First-principles data

KTe3O6F (R-3) was studied in r2SCAN, where its elastic tensor component C15 equals 2.6 GPa.
Cl₆CuIrRb (#5) was studied in r²SCAN+rVV10, where its average net Bader charge per Rb atom equals 0.89 e, its average net Bader charge per Cu atom equals 1.00 e, its average net Bader charge per Ir atom equals 1.10 e and its average net Bader charge per Cl atom equals -0.50 e.
Within r2SCAN, VNi2Ir (I-4m2) is found to have an elastic tensor component C11 of 363 GPa, an elastic tensor component C12 of 225 GPa, an elastic tensor component C13 of 220 GPa, an elastic tensor component C33 of 397 GPa, an elastic tensor component C44 of 151 GPa and an elastic tensor component C66 of 190 GPa.
C6H10BaNiO11 (Cc) was studied in r²SCAN+U+rVV10, where its first-neighbor distance r(H–O) equals 0.98 angstrom, its first-neighbor distance r(H–C) equals 1.09 angstrom, its first-neighbor distance r(C–O) equals 1.25 angstrom, its first-neighbor distance r(Ni–O) equals 2.00 angstrom and its first-neighbor distance r(Ba–O) equals 2.71 angstrom.
Within r²SCAN+rVV10, AgGdSe₂ (#109) is found to have a largest sphere-integrated spin magnetic moment of 6.97 μB and an energy by which the best altermagnetic configuration is favored over the best non-altermagnetic one of -2.8 meV per magnetic atom.
Sr2Au3In2 (Cmcm) was studied in r2SCAN, where its ħω_p equals 3.52 eV, its r.m.s. Fermi speed equals 5.66 ×10⁵ m/s, its product of resistivity and mean free path equals 24.7 ×10⁻¹⁶ Ω m², its min. plasma freq. equals 3.14 eV, its largest principal plasma frequency equals 3.94 eV and its resistivity–mean free path product along the best axis equals 19.9 ×10⁻¹⁶ Ω m².
In₂Na₂S₆Zr (#12) was studied in r2SCAN, where its energy above the convex hull equals 29 meV per atom, its cohesion energy equals 4.03 eV atom⁻¹ and its density equals 3.72 g/cm³.
GaPdY (#187) was studied in r2SCAN, where its real part of the dielectric function at 633 nm equals -10 and its ε″(633 nm) equals 14.
Within r2SCAN, Cu₆YZn₆ (#71) is found to have an interband ε2 at 0.5 eV of 178, an interband ε2 at 0.75 eV of 93, an interband ε2 at 1 eV of 52, an interband ε2 at 1.25 eV of 28, an interband ε2 at 1.5 eV of 18 and an interband ε2 at 2 eV of 12.
Within r2SCAN, Ge₄La₂PdRh₃ (#115) is found to have a density of states at the Fermi level of 0.67 per eV per atom.
Within r2SCAN, CuMoP₂ (#194) is found to have a first-neighbor distance r(Cu–P) of 2.42 angstrom and a first-neighbor distance r(Mo–P) of 2.45 angstrom.
Sb₃Sc₂Y (#139) was studied in r²SCAN+rVV10 (remark: metallic, and in good metals electrons carry most of the heat), where its Pugh ratio (K/G) equals 1.69, its longitudinal speed of sound equals 4.68 km s⁻¹, its speed of sound (transverse waves) equals 2.69 km s⁻¹, its average speed of sound equals 2.99 km s⁻¹, its T_Debye equals 298 K and its minimum lattice thermal conductivity equals 0.63 W/(m·K).
Within r2SCAN, Ag₅Ca₂Mg (#139) is found to have a shortest Ag–Ag bond length of 2.89 angstrom, a first-neighbor distance r(Mg–Ag) of 2.89 angstrom and a first-neighbor distance r(Ca–Ag) of 3.11 angstrom.
Within r2SCAN, Ca₄GaIn₃ (#123) is found to have a bulk modulus of 39 GPa.
Al₂NiS₄ (#166) was studied in r²SCAN+rVV10 shifted to the HSE06 gap, where its real part of the refractive index at 589 nm with the electric field perpendicular to c equals 2.60 and its refractive index along the c axis at 589 nm equals 2.52.
As₂BZr₆ (#189) was studied in r2SCAN, where its unscreened Drude plasma energy equals 2.31 eV, its minimum Drude plasma frequency over polarization directions equals 1.34 eV, its lowest plasmon energy equals 18.36 eV, its opaque-surface solar absorptance α_sol equals 45 %, its luminous transmittance T_lum for a 10 nm thin film equals 22 % and its bandwidth of hyperbolic dispersion equals 0.07 eV.
F₆K₂Ti (#186) was studied in r2SCAN, where its energy above the convex hull equals 11 meV per atom, its cohesion energy equals 4.82 eV atom⁻¹ and its density equals 2.98 g/cm³. Experiment gives F6K2Ti (trigonal, P-3m1) a density of 3.012 g/cm³.
Ir₂Mg₂PdZn₅ (#127) was studied in r2SCAN, where its worst-axis ρ0λ equals 18.1 ×10⁻¹⁶ Ω m².
O₄Rb₄Ru (#12) was studied in r2SCAN, where its formation energy per atom equals -1.36 eV atom⁻¹.
AgAlNi₆ (#123) was studied in r2SCAN, where its ħω_p equals 5.01 eV, its r.m.s. Fermi speed equals 3.95 ×10⁵ m/s, its product of resistivity and mean free path equals 9.50 ×10⁻¹⁶ Ω m², its min. plasma freq. equals 4.84 eV, its largest principal plasma frequency equals 5.09 eV and its resistivity–mean free path product along the best axis equals 9.31 ×10⁻¹⁶ Ω m².
Within r2SCAN, CaRuY₃ (#11) is found to have a density of states at the Fermi level of 1.01 per eV per atom.
Cl₆K₅Rb (#12) was studied in r²SCAN+rVV10 shifted to the HSE06 gap, where its threshold energy for direct absorption of 1 per micrometer equals 6.55 eV, its computed onset energy in excess of the band gap Eg equals 0.01 eV, its threshold energy for direct absorption of 10 per micrometer equals 7.28 eV, its optical absorption coefficient for vertical transitions at a wavelength of 589 nm equals 0.00 per μm and its ideal solar cell efficiency η (thickness L = 0.5 μm, direct absorption) equals 0.0 %.
Within r2SCAN, La3Au3Al (C2/m) is found to have an average net Bader charge per La atom of 1.45 e, an average net Bader charge per Au atom of -1.80 e and an average net Bader charge per Al atom of 1.04 e.
Within r²SCAN+rVV10, C₁₀H₈BiCl₃N₂ (#2) is found to have a me* of 2.80 mₑ.
Bi₄Pd₂Pt (#166) was studied in r2SCAN, where its worst-axis ρ0λ equals 14.2 ×10⁻¹⁶ Ω m².
Within r²SCAN+U, CaO₆W₂ (#12) is found to have an elastic tensor component C44 of 38.2 GPa, an elastic tensor component C55 of 47.2 GPa, an elastic tensor component C66 of 68.5 GPa, an elastic tensor component C15 of -14.9 GPa, an elastic tensor component C25 of 5.6 GPa and an elastic tensor component C35 of -0.1 GPa.
FrCmPo2 (R-3m) was studied in r²SCAN+rVV10 shifted to the HSE06 gap, where its computed onset energy in excess of the band gap Eg equals 0.16 eV, its threshold energy for direct absorption of 10 per micrometer equals 2.45 eV, its optical absorption coefficient for vertical transitions at a wavelength of 589 nm equals 4.7 per μm and its ideal solar cell efficiency η (thickness L = 0.5 μm, direct absorption) equals 23.1 %.
CaLa₇ (#225) was studied in r2SCAN, where its volume-specific absorption cross-section σ_abs/V of a small sphere in H₂O (400–700 nm) equals 15 μm²/μm³ and its volume-specific absorption cross-section σ_abs/V of a small sphere in H₂O (700–1350 nm) equals 3.3 μm²/μm³.
Within r2SCAN, Ag₅Sc₆ (#71) is found to have a wavelength of the dip in R(λ) of 530 nm and a minimum reflectance of the dip of 36 %.
Within r2SCAN, Sc₅Sn (#65) is found to have an elastic tensor component C44 of 50.6 GPa, an elastic tensor component C55 of 60.9 GPa and an elastic tensor component C66 of 52.2 GPa.
Pt₅ScSi (#123) was studied in r2SCAN, where its total DOS at the Fermi energy calculated with SOC equals 0.34 per eV per atom and its E_coh with spin-orbit coupling equals 5.89 eV atom⁻¹.
LaPdGe (P-6m2) was studied in r2SCAN, where its ħω_p equals 2.60 eV, its r.m.s. Fermi speed equals 4.02 ×10⁵ m/s, its product of resistivity and mean free path equals 32.3 ×10⁻¹⁶ Ω m², its min. plasma freq. equals 1.42 eV, its largest principal plasma frequency equals 3.03 eV and its resistivity–mean free path product along the best axis equals 24.5 ×10⁻¹⁶ Ω m².